DFT results

According to rev-vdW-DF2, P2/Ru(10$\bar{1}$5) (remark: some starts fell apart, so it may be short-lived) has a net Bader charge of the adsorbate of -0.29 e, a ΔΦ (after minus before adsorption) at one adsorbate per 1.35 nm² of 0.05 eV and a highest-frequency harmonic mode of the adsorbate of 332 cm-1.